DFT results

Crystal  System  Theory  Average DOS within approximately ±0.4 eV of the Fermi level [states/eV per atom]  Near-E<sub>F</sub> spin polarization [%]  M<sub>tot</sub> per cell [Bohr magnetons]  Largest local spin magnetic moment μ<sub>spin</sub> [Bohr magnetons]
1T-VS<sub>2</sub>  Sn on the S site, 1 in every 18 substituted  TM  0.605  31.73  10.49  1.299